rev-vdW-DF2 predicts that Ni(tmeda)Cl adsorbed on Al-terminated NiAl(100) (tmeda: tetramethylethylenediamine) has a C–C bond length in the adsorbate of 1.52 Å and an intra-adsorbate Ni–Cl bond length of 2.47 Å.
r2SCAN ΔSCF on r2SCAN+rVV10 geometries predicts that a C atom (in C2H3O2; bonded to 2 O and C) of the adsorbed product of the step OH* + AcOH → OAc* + H2O on La2O3(0001) (hexagonal, hydroxylated, 10.0 OH/nm²) (coverage = 0.83/nm2) (remark: not checked against measurements; one of several forms of this termination; the surface is metastable, as it has a lower form; the product may have lower forms; a little less sure, as it converged slowly) has a C 1s binding energy minus that of C bonded to 2 O and C in gaseous AcOH of -2.68 eV and a ΔBE_final-state(C 1s) vs. C bonded to 2 O and C in AcOH(g) of -1.89 eV.
r²SCAN predicts that P on O's site in ZnInGaO4 (R3m) (on the 3a site with 3 Ga neighbours at a mean 1.91 Å) has a Bader charge of the P atom in charge state +7 of 3.88 e and a Bader charge of the P atom in charge state +5 of 3.87 e.
RPBE on rescaled r2SCAN geometries predicts that the F(i) defect in MoP (#187) (P_HF = P_H2 = 1 bar, solid solution only, compounds not considered) (remark: not checked against measurements) has a base-10 logarithm of the solid solubility of fluorine at 100 °C in atoms per matrix atom of -59.7, a base-10 logarithm of the solid solubility of fluorine at 400 °C in atoms per matrix atom of -35.4 and a base-10 logarithm of the solid solubility of fluorine at 800 °C in atoms per matrix atom of -24.1.
r2SCAN ΔSCF predicts that an O atom (of a hydroxyl; neighbours Ga at 1.88 Å (which has 4 O), Zn at 2.07 Å (5 O); H at 0.969 Å; 0.97 Å from the defect) at interstitial H (charge +1; as a hydroxyl; nearest metals Ga at 2.4 Å, Zn at 2.5 Å, Ga at 2.8 Å, Zn at 2.9 Å and Ga at 3.1 Å) in amorphous indium gallium zinc oxide with an atomic ratio of In:Ga:Zn = 3:2:1 (remark: a learned potential made the glass; without the cell's charged background, about 0.2 eV higher per unit of positive charge) has an O 1s BE shift vs. mean O BE of the defect-free film of 1.62 eV.
DD-r2SCAN gives Be on B's site next to interstitial H in cubic BAs (F-43m) (in its lowest form at each charge) (remark: the pair may not be bound; not checked against measurements) a (2−/0) CTL above the VBM of 1.49 eV, a pressure coefficient of the (0/-2) charge transition level with respect to the valence band edge of 8 meV/GPa and a pressure coefficient of the depth of the (0/-2) charge transition level below the conduction band edge of -14 meV/GPa.
HSE06 gives the Bi(Si)–V(Si) complex in Si (minimum-energy configuration at every charge state) (remark: the spin is unsure) a formation energy change ΔE_form at the VBM for defect charge +1 and a -1.5% hydrostatic change in cell volume of 12 meV, a formation energy change ΔE_form at the VBM for defect charge +1 and a +1.5% hydrostatic change in cell volume of -33 meV, an E_f(ε) − E_f(0) for charge state q = +1 with E_F at the VBM, biaxial strain ε = +2% in the (001) plane, most favorable orientation of 34 meV, a change in defect formation energy at -1% strain under uniaxial stress along [110] for charge state +1, most favorable orientation, Fermi level at the VBM of 0 meV and a change in defect formation energy at +1% strain under uniaxial stress along [110] for charge state +1, most favorable orientation, Fermi level at the VBM of -28 meV.
r²SCAN predicts that the 108 O atoms in amorphous In-Ga oxide (In:Ga = 1:1) (defect-free, quenched sample 8) (remark: such values missed their lab check; a learned potential made the glass) has a site-averaged absolute value of C_Q for ¹⁷O (all O sites) of 4.10 MHz, a magnitude of the ¹⁷O quadrupole coupling constant C_Q averaged over the 70 atoms with 3 metal nearest neighbors of 4.81 MHz and a magnitude of the ¹⁷O quadrupole coupling constant C_Q averaged over the 37 atoms with 4 metal nearest neighbors of 2.73 MHz.
LDA predicts that halite-structure MgO with 1 B plus 1 Li on the Mg sublattice, 16 formula units per cell (Cm symmetry, lowest in energy of the configurations tested, zero-stress cell, axes a_pc ≤ b_pc ≤ c_pc, single domain at constant strain and 0 K) (remark: the same calculation in r2SCAN+rVV10 missed its lab check; r2SCAN+rVV10 misses the rise in permittivity seen in real (Be,Mg)O films) has a minimum eigenvalue of the total (electronic + ionic) dielectric tensor of 9.19, a middle eigenvalue of the static dielectric tensor of 9.55 and a static relative permittivity ε_r (maximum principal value) of 10.0.
r²SCAN gives the O-site F dopant in amorphous InGaZnO (In/Ga/Zn = 1/2/1) (charge +1, as a fluoride ion, with F bonded to Ga at 2.04 Å, Zn at 2.10 Å, In at 2.21 Å) (remark: a learned potential made the glass) a highest defect-mode frequency in the harmonic, fixed-host approximation of 356 cm^-1 and a Bader effective charge of that F of -0.79 e.
rev-vdW-DF2 predicts that the band of the Ir-H stretch of IrH bonded to 9 Ir (one mode per cell) at the reacting site after the step OH* → O* + H* (earlier: OH is adsorbed alone) on bare Ir(111) surface (cell area 1.0 nm²) (remark: not checked against measurements; the product may have lower forms) has an IR band intensity per simulation cell (electric field along the surface normal) of 0.1 km/mol.
r2SCAN+rVV10 predicts that the etch step *Al + *OH + HF(g) → *Al-F + H2O(g) (HF turning OH into H2O; once the site has reacted with 1 HF) on clean (1-102) face of α-phase Al2O3 (1.22 nm² surface cell) (remark: not checked against measurements; a better way to the gas may need less) has a desorption energy of the gas-phase product of 2.56 eV.
r2SCAN+rVV10 predicts that the etch step *InCl + HCl(g) → *InCl-Cl + H (on 1 As) (HCl splitting its H-Cl bond; once the site has reacted with 1 HCl) on pristine In0.5Ga0.5As(110) (1.46 nm² surface cell) (remark: the alloy is an ordered stand-in; the saddle covers only a later part of the step) has a ZPE correction to E_a (adsorbed state → TS) of -0.05 eV and a ΔZPE (separated reactants → TS) of -0.03 eV.
r2SCAN+rVV10 gives antipolar orthorhombic (Pbca) Hf0.5Zr0.5O2 with N on 3.12% of the anion sites and F on 3.12% of the anion sites (stress-free, Hf16Zr16O60N2F2 SQS supercell, one configuration) (remark: not checked against measurements) an energy difference from the polar Pca2_1 phase, E − E(Pca2_1) of -15.5 meV per formula unit.
harmonic transition-state theory on RPBE//rev-vdW-DF2 gives the reaction Mo(CO)6* → Mo(CO)5* + CO* on Si-terminated tetragonal MoSi2(112) precovered with 4.8 H per nm² (surface cell area 1.65 nm²) (remark: may be too fast, as any rise to the separated fragments isn't counted; the reactant is unbound in this method, so this means little) a log10 k_fwd (s⁻¹) at 200 °C of -5.2, a log10 k_fwd (s⁻¹) at 300 °C of -2.4 and a log10 k_fwd (s⁻¹) at 400 °C of -0.4.
BEEF-vdW on rev-vdW-DF2 geometries predicts that an ordered monolayer of the carboxylic acid C8H8O2 (R-COOH → RCOO* + H*, R = benzyl, H* on a surface anion) on pristine AlN(10-10) (remark: not checked against measurements; a small difference, which magnifies errors) has an energy change per molecule added on taking the packing density from 2.59 to 3.24 per nm² (negative if energy is released) of -5.0 eV and an energy change per molecule added on taking the packing density from 3.24 to 4.32 per nm² (negative if energy is released) of -2.4 eV.
BEEF-vdW on rescaled rev-vdW-DF2 geometries gives subsurface interstitial F under the Si/Ti-terminated TiSi(210) surface (axes b < c < a, the most weakly bound atom of an adsorbed layer of 10.3 F atoms/nm² (10 per cell), with the others left on the surface, most stable site up to 2.15 Å deep) (remark: the same calculation in rev-vdW-DF2 missed its lab check on pure metals; metastable, as a structure with a displaced host atom lies over 1 eV lower; reference state: metastable, as a structure with a displaced host atom lies lower) an E_rel with respect to F_ads of 2.40 eV.
r2SCAN+rVV10 gives a Zr atom (in C9H17N2Zr; bonded to 2 N and 5 C, and to 2 Si and Ti of the surface) of reacted ZrCp(NMe2)3 (split into C9H17N2Zr (on Si and Ti) and C2H6N (on Ti)) on bare C54-phase TiSi2(001) (coverage = 0.64/nm2) (remark: the thin slab distorts; the surface is metastable, as it has a lower form; other products may be lower) a shortest Zr–N bond length of 2.15 Å, a max. Zr-N bond distance of 2.34 Å, a shortest Zr–C bond length of 2.51 Å, a max. Zr-C bond distance of 2.67 Å, a d_min(Zr_ads–Si_surf) of 2.82 Å and a longest Zr–Si bond length to the surface of 2.87 Å.
r2SCAN-D4//ωB97X-D3(BJ) gives the encounter complex in the gas-phase protolytic reaction of Ta(CH3O)2I3 with CH3OH yielding Ta(CH3O)3I2 and HI (in the singlet electronic state) (remark: not checked against measurements) a relative enthalpy at 298 K (vs. separated reactants) of -65.5 kJ mol⁻¹.
optB88-vdW//rev-vdW-DF2 predicts that a layer of adsorbed C5H5 on the Si/Ti-terminated Ti5Si3(0001) slab (surface cell area 1.44 nm²) (remark: not checked against measurements) has an integral formation energy per adsorbate at 2.1 nm⁻², CH4(g)/H2(g) references of 3.90 eV, an integral formation energy per adsorbate at 3.5 nm⁻², CH4(g)/H2(g) references of 4.76 eV and an integral formation energy per adsorbate at 4.2 nm⁻², CH4(g)/H2(g) references of 4.98 eV.
r²SCAN predicts that vacancy-mediated migration of titanium in Al2Pt (#225) (substitutional on the Al site, paired with V_Al) (remark: this method missed its lab check) has an activation energy of diffusion at a fixed vacancy concentration of 1.05 eV.
LAK on r2SCAN geometries gives an O atom (bonded to 2 Ga and 1 Zn; to 2 Ga and 2 Zn without the defect; 1.77 Å from the defect) at interstitial H (charge +1; as a hydroxyl; nearest metals Ga at 2.3 Å, Ga at 2.3 Å, Zn at 2.4 Å, Ga at 2.7 Å and Zn at 3.0 Å) in amorphous ternary oxide containing gallium and zinc in a mole ratio of 1 to 1 (remark: such values missed their lab check; a learned potential made the glass; includes a lasting rearrangement of the glass) an electric quadrupole coupling constant C_Q of the O-17 nucleus of 4.23 MHz.
HSE06 ΔSCF on r2SCAN+rVV10 geometries predicts that a C atom (bonded to H, C and 2 Co) of intact adsorbed dicobalt hexacarbonyl tert-butylacetylene on bare Ge(100), with buckled dimers (p(2×2)) (coverage 0.78 per nm²) (remark: its lab check passed, but had no case like this; partly dissociated, with a bond stretched by over 18%; less sure, as electrons probably drifted into a level that the hole pulls down) has a BE(C 1s) relative to E_vac of the surface prior to adsorption (single-line experimental calibration) of 288.68 eV.
r2SCAN-D4//ωB97X-D3(BJ) gives the gas-phase dissociative ionization e⁻ + LaH(OiPr)2 → La(OiPr)2⁺ + H + 2 e⁻ (remark: not checked against measurements) a minimum energy thermochemically required for the reaction at 0 K of 7.36 eV.
r²SCAN predicts that the N(O)–Si(Zn) complex in ZnO (charge +1, Cs symmetry, local vibrational mode: the 3rd highest of 10, mainly a stretch of O-Si) (remark: its lab check passed, but had no case like this) has an ω_harm of 765 cm^-1, an ω_harm (defect ²⁸Si → ³⁰Si) of 754 cm^-1 and a harmonic vibrational frequency with ¹⁸O substituted for ¹⁶O at an O site 1.69 Å from the defect Si atom of 759 cm^-1.
HSE06 on r2SCAN+rVV10 geometries predicts that a vacuum-separated ZrO2 (001) slab containing 6 cation planes and constructed from the non-centrosymmetric orthorhombic structure (space group Pca2_1) (2 NH3 added per 27 Å² cell on each of the two surfaces, polar c axis, (+) and (−) faces those of the as-cut slab) (remark: not checked against measurements; the film left that phase as it relaxed, and what it became depends on the search) has a surface excess energy per unit area relative to the parent crystal and gaseous NH3 at 0 K, averaged over both sides of 0.510 J m-2 and a formation energy relative to monoclinic P21/c bulk and gas-phase NH3 at 0 K of 204.3 meV per cation.
PBE0-D3(BJ) on r2SCAN+rVV10 geometries predicts that one H2 molecule in Y2O3 in non-crystalline form (at one cell's bottleneck, in a ring of 3 Y and 3 O atoms, centred 1.68 Å from the nearest atom of the undisturbed glass, closest contact H to O 1.62 Å) (remark: not checked against measurements; a learned potential made the glass; bonds of the glass change; for the intact gas, which may also react with the glass; counted from a lower form of the glass; a lower path may be missing) has a gas permeation barrier, taken as the maximum insertion energy along the easiest path through the glass with respect to the free gas of 1.71 eV and a diffusion activation energy E_D (maximum along the most favourable pathway through the glass, measured from the most stable site) of 1.78 eV.
r²SCAN predicts that an added Au atom in a-Al2O3 (charge state q = +1, arithmetic mean over cells) (remark: not checked against measurements; a learned potential made the glass; a lower path may be missing) has a migration energy barrier to a distance of 10 Å, referenced to the lowest site of 3.26 eV.
CCSD(T)//ωB97X-D3(BJ) gives the protolytic elimination of HF from TaHF4 + H2 to form TaH2F3 in the gas phase (remark: the same calculation in ωB97M-V missed its lab check on activation energies; the saddle lies below the separated products; its basis overbinds saddles with such heavy atoms, so the barrier is probably too low) a H(TS) − H(separated reactants) at 298 K on the singlet (S = 0) surface of 159.0 kJ mol⁻¹.
PBEsol gives perovskite BaTiO3 with 1 Zn for Ba in 8 formula units (stress-free, space group P4mm, pseudocubic axes a ≤ b ≤ c) (remark: the same calculation in PBEsol on the r2SCAN+rVV10 structure missed its lab check) a clamped-ion permittivity ε_∞,a of 6.08, an ion-clamped dielectric constant along b of 6.08 and an electronic (ion-clamped) permittivity along c of 5.34.
r²SCAN gives SiO2 (#92) (α-cristobalite type, shear plane (001), shear direction [010], other stresses relaxed to zero) a length of the most stretched Si–O bond at 5.2% shear strain of 1.624 Å, a length of the most stretched Si–O bond at 6.1% shear strain of 1.625 Å and a length of the most stretched Si–O bond at 6.6% shear strain of 1.625 Å.
r²SCAN predicts that the N(O)–V(In) complex in bixbyite In2O3 (#206) (In site in a shell of 6 O, mean radius 2.19 Å, charge states +3 and +2 with net moments of 1 μB and 0 μB respectively) (remark: it has rearranged away from the named sites; one charge is never the lowest (negative U); the same atoms are lower as another defect; one charge would lose its carrier to a band; the host itself traps this carrier about as well; this method missed its lab check) has a (2+/3+) CTL above the VBM of -0.33 eV and a (2+/3+) CTL below the CBM of 2.00 eV.